DFT results

With ωB97M-V/SMD//B3LYP-D4 with no outer waters, we obtain for [Nb(SO4)(OH)3(H2O)2]⁰(aq) (distorted octahedral, singlet, ligand bound by 1 sulfuryl O; ligand, in any protonation state: sulfate) a Wiberg bond order from Nb to the ligand's sulfuryl O of 0.67, a lowest Wiberg bond order from Nb to hydroxide of 1.02, a highest Wiberg bond order from Nb to hydroxide of 1.06, a lowest Wiberg bond order from Nb to water of 0.31 and a highest Wiberg bond order from Nb to water of 0.34.